Simulation summary

clean copper (111) surface, reaction RuO4 → RuO3* + O* at a full inhibitor layer of butyl(dimethylamino)dimethylsilane (bound by SiMe2(nBu)(NMe2) → SiC8H20N* + ½ H2; 1.3 per nm²), lateral cell area 1.48 nm², under 10 Pa of gas by transition-state theory on rev-vdW-DF2//r2SCAN+rVV10 (remark: not checked against measurements; the product can fall back, so it assumes a further step that takes 1 s; with estimated vibrations) => log10 of the net rate per site in s⁻¹ at 150 °C, ignoring competing reactions -13.1, log10 of the net rate per site in s⁻¹ at 250 °C, ignoring competing reactions -10.4, log10 of the net rate per site in s⁻¹ at 350 °C, ignoring competing reactions -8.6
amorphous Al2O3 with 7.2 OH per nm², reaction [C6H5N]H* + ZnEt2 → [C6H5N]ZnEt* + C2H6 (ZnEt2 = diethylzinc) at a full inhibitor layer of aniline (bound by aniline + OH* → C6H6N* + H2O; 4.5 per nm²), less one molecule per cell,, 1.11 nm² cell, gas at 10 Pa by transition-state theory on HSE06-D3(BJ)//r2SCAN+rVV10 (remark: not checked against measurements; an unconfirmed saddle; crowded by its periodic images; one patch of a glass that a learned potential made; the separated products may be too high; the slab has a lower form; with estimated vibrations) => log10 of the net rate per site in s⁻¹ at 150 °C, ignoring competing reactions -12.3, log10 of the net rate per site in s⁻¹ at 250 °C, ignoring competing reactions -10.3, log10 of the net rate per site in s⁻¹ at 350 °C, ignoring competing reactions -9.0
clean molybdenum (110) surface, reaction CH3O3S* + H2 → MeSO3H + H* at a full inhibitor layer of methanesulfonic acid (bound by MeSO3H → CH3SO3* + ½ H2; 5.9 per nm²), lateral cell area 1.54 nm², under 10 Pa of gas by transition-state theory on rev-vdW-DF2//r2SCAN+rVV10 (remark: r2SCAN+rVV10 missed its lab check on layers' densities and losses; a higher saddle may lie on the way; an unconfirmed saddle; the loss may only thin the layer; with estimated vibrations) => log10 of the net rate per site in s⁻¹ at 150 °C, ignoring competing reactions -8.1, log10 of the net rate per site in s⁻¹ at 250 °C, ignoring competing reactions -5.2, log10 of the net rate per site in s⁻¹ at 350 °C, ignoring competing reactions -3.5, log10 of the net rate per site in s⁻¹ at 450 °C, ignoring competing reactions -2.4
clean tungsten (110) surface, reaction Ru(tmm)(CO)3 → Ru(tmm)(CO)2* + CO* (Ru(tmm)(CO)3 = tricarbonyl(trimethylenemethane)ruthenium) at a full inhibitor layer of butanethiol (bound by BuSH → C4H9S* + ½ H2; 6.1 per nm²), lateral cell area 1.48 nm², under 10 Pa of gas by transition-state theory on rev-vdW-DF2//r2SCAN+rVV10 (remark: not checked against measurements; from a constrained structure, not a true saddle; the final products' energy is unknown; the inhibitors move aside, over an unknown barrier; the top may be a constrained point on the way into the layer; with estimated vibrations) => log10 of the net rate per site in s⁻¹ at 150 °C, ignoring competing reactions -71.9, log10 of the net rate per site in s⁻¹ at 250 °C, ignoring competing reactions -58.8, log10 of the net rate per site in s⁻¹ at 350 °C, ignoring competing reactions -49.8
clean a-HfO2 surface, reaction [C6H6N]* + Ru(tmm)(CO)3 → [C6H6N]Ru(tmm)(CO)2* + CO (Ru(tmm)(CO)3 = tricarbonyl(trimethylenemethane)ruthenium) at a full inhibitor layer of aniline (bound by aniline → C6H6N* + H*; 1.7 per nm²), less one molecule per cell,, lateral cell area 1.19 nm², under 10 Pa of gas by transition-state theory on ωB97M-V//r2SCAN+rVV10 (remark: not checked against measurements; an unconfirmed saddle; one patch of a glass that a learned potential made; the reference layer relaxed to a lower form; with estimated vibrations) => log10 of the net rate per site in s⁻¹ at 150 °C, ignoring competing reactions -6.8, log10 of the net rate per site in s⁻¹ at 250 °C, ignoring competing reactions -5.5, log10 of the net rate per site in s⁻¹ at 350 °C, ignoring competing reactions -4.7
clean TiN(100), reaction [C4H7O]* + Mo(CO)6 → [C4H7O]Mo(CO)5* + CO at a full inhibitor layer of butanal (bound by butanal → C4H7O* + ½ H2; 5.6 per nm²), lateral cell area 1.78 nm², under 10 Pa of gas by transition-state theory on r2SCAN+rVV10 (remark: not checked against measurements; an unconfirmed saddle; the separated products may be too high; with estimated vibrations) => log10 of the net rate per site in s⁻¹ at 150 °C, ignoring competing reactions -26.3, log10 of the net rate per site in s⁻¹ at 250 °C, ignoring competing reactions -21.7, log10 of the net rate per site in s⁻¹ at 350 °C, ignoring competing reactions -18.5
Si(100)-(2×1), with one NH2 and one H on each dimer, and every NH2 on the same side of the row, reaction N-H* + Hf(MeCp)2Me(OMe) → N-Hf(MeCp)2(OMe)* + CH4 (Hf(MeCp)2Me(OMe) = methoxo(methyl)bis(methylcyclopentadienyl)hafnium), 1.18 nm² cell, gas at 10 Pa by transition-state theory on rev-vdW-DF2//r2SCAN+rVV10 (remark: this method missed its lab check on sticking probabilities; crowded by its periodic images) => log10 of the net rate per site in s⁻¹ at 150 °C, ignoring competing reactions -8.1, log10 of the net rate per site in s⁻¹ at 250 °C, ignoring competing reactions -7.4, log10 of the net rate per site in s⁻¹ at 350 °C, ignoring competing reactions -6.8, log10 of the net rate per site in s⁻¹ at 450 °C, ignoring competing reactions -6.4
amorphous Ta2O5 with 4.7 OH/nm², reaction MoCl5 → MoCl4* + Cl* at a full inhibitor layer of butylphosphonic acid (bound by BuPO3H2 + OH* → PC4H10O3* + H2O; 4.7 per nm²), lateral cell area 1.27 nm², under 10 Pa of gas by transition-state theory on HSE06-D3(BJ)//r2SCAN+rVV10 (remark: not checked against measurements; from a constrained structure, not a true saddle; one patch of a glass that a learned potential made; the final products' energy is unknown; the slab has a lower form; with estimated vibrations) => log10 of the net rate per site in s⁻¹ at 550 °C, ignoring competing reactions -29.0